Computed values

Formula & Symmetry & System & Method & Result \\
\hline
Sn$_{8}$PbSi & #82 & at the lattice parameters of Sn$_{8}$GeSi & r2SCAN+SOC & density of electronic states g(E) within roughly 0.2 eV on either side of the Fermi level 0.022 states/eV per atom \\
SrAlGaGe$_{2}$ & #119 & - & GGA-PBEsol & density of electronic states g(E) within roughly 0.2 eV on either side of the Fermi level 0.271 states/eV per atom; direction-averaged Drude plasma frequency 4.835 eV; intraband plasma energy for polarisation parallel to the basal plane 4.706 eV; unscreened plasma frequency along c 5.085 eV; (ρλ)_avg over directions 20.70 10⁻¹⁶ Ω m²; in-plane ρλ product 21.89 10⁻¹⁶ Ω m² \\
La2Ni4ZnGe3 & P-4m2 & on the lattice of La2Rh4ZnGe3 & r²SCAN & density of electronic states g(E) within roughly 0.2 eV on either side of the Fermi level 0.706 states/eV per atom \\
ordered LaIn$_{0.5}$Ga$_{0.5}$ & #123 & - & GGA-PBEsol & density of electronic states g(E) within roughly 0.2 eV on either side of the Fermi level 0.640 states/eV per atom; avg. Fermi velocity v$_{F}$ 3.100 10⁵ m/s; G$_{Hill}$ 23.74 GPa; Hill Young's modulus E$_{H}$ 62.40 GPa; elastic constant C$_{11}$ 71.84 GPa; elastic constant C$_{12}$ 45.41 GPa \\
C40 tantalum digermanide & - & - & r2SCAN+SOC & density of electronic states g(E) within roughly 0.2 eV on either side of the Fermi level 0.345 states/eV per atom \\
MgSnCu4 & F-43m & - & r2SCAN+SOC & density of electronic states g(E) within roughly 0.2 eV on either side of the Fermi level 0.140 states/eV per atom \\
Zr$_{2}$ZnC & #166 & - & DFT-LDA & density of electronic states g(E) within roughly 0.2 eV on either side of the Fermi level 0.332 states/eV per atom; avg. Fermi velocity v$_{F}$ 4.750 10⁵ m/s \\
Ge$_{3}$C & #156 & -0.8% (10$\bar{1}$0) biaxial strain & r2SCAN+rVV10 & density of electronic states g(E) within roughly 0.2 eV on either side of the Fermi level 0.147 states/eV per atom; strain energy per atom 1.661 meV atom⁻¹; mean in-plane stress σ$_{∥}$ (positive = tensile) -1.931 GPa \\